Within GGA-PBEsol, La₄Zn₂O (space group I4/mmm, #139) is found to have a bulk modulus B0 of 60 GPa.
Within r²SCAN, MnCuAl2 (space group P4/mmm) is found to have a ΔEf of -0.29 eV/atom.
BaSrCa₂O₈ (space group C2/m, #12) was studied in SevenNet-l3i5 (machine-learned potential) (remark: doubtful: it relaxed to a cell whose proportions differ from the given one's by over 8%), where its volume per atom equals 14.9 Å^3/atom.
CoNiSn₄ (space group P4/mmm, #123) was studied in r²SCAN, where its ρ × λ parallel to the c axis equals 18.51 10⁻¹⁶ Ω m².
Within SCAN, HfZr₂SSe₅ (space group Cm, #8) (remark: doubtful: it includes the strain energy of another functional's geometry) is found to have a ΔEf of -1.58 eV/atom.
Within DD-PBE0, R-31 (space group P2₁, #4) (at 2 GPa) is found to have a calculated lowest direct bandgap of 10.53 eV.
ZnCd₂SSe₂ (space group P3m1, #156) was studied in GGA-PBEsol, where its DOS near EF (about ±0.2 eV) equals 0.264 states/eV per atom.
Within HSE, BaAu₂P₂ (space group I4/mmm, #139) (remark: doubtful: it includes the strain energy of another functional's geometry) is found to have a ΔEf of -0.47 eV/atom.
Within r²SCAN, LiFeCl6 (space group P-1) is found to have a hole eff. mass (directional harmonic avg.) of 1.512 m_e, a polycrystalline shear modulus in the Voigt-Reuss-Hill approximation of 10.45 GPa, a Young's modulus (Voigt–Reuss–Hill average) of 26.82 GPa, a highest phonon frequency at q = 0 for the cell used in the calculation of 342.1 1/cm, a maximum spin magnetic moment on a single atom of 2.693 μ_B and a VRH Poisson's ratio of 0.283.
Mg₅ZnO₆ (space group P6̄m2, #187) (biaxial ε∥ = -1%, (112̄0) plane) was studied in HSE, where its calculated band gap equals 4.41 eV.
InAl₄As₂Sb₃ (space group Cm, #8) (-1% [010] uniaxial strain) was studied in CAM-B3LYP, where its calculated lowest direct bandgap equals 4.335 eV.
barium zinc oxide (space group Cmcm, #63) was studied in PET-OMAD-S (machine-learned potential), where its average lattice thermal conductivity at 300 K equals 3.807 W m⁻¹ K⁻¹ and its mean κ_lat of the monoisotopic crystal at T = 300 K equals 3.827 W m⁻¹ K⁻¹.
CdZn₃Te₄ (space group P4̄m2, #115) (biaxial ε∥ = -1.6%, (001) plane) was studied in Stillinger-Weber (force field), where its E_strained − E_unstrained equals 3.335 meV per atom and its avg. in-plane stress (+ = tension) equals -1.111 GPa.
MgAl₂Se₄ (space group I4̄2m, #121) (biaxial ε∥ = +3%, (001) plane) was studied in GGA-PBEsol, where its lowest zone-center optical phonon frequency (negative if imaginary) equals 89.19 1/cm, its relative permittivity εr (electronic contribution, averaged over directions) equals 5.778, its mean long-wavelength refractive index equals 2.404 and its birefringence (ne − no) equals -0.090.
Within r²SCAN, Li₂SnGeBr₆ (space group R3, #146) is found to have a bulk modulus B0 of 11 GPa.
Within LDA, TiSiC₂ (space group R3m, #160) (biaxial ε∥ = +2%, (0001) plane) is found to have an E_strained − E_unstrained of 11.64 meV per atom and an avg. in-plane stress (+ = tension) of 8.004 GPa.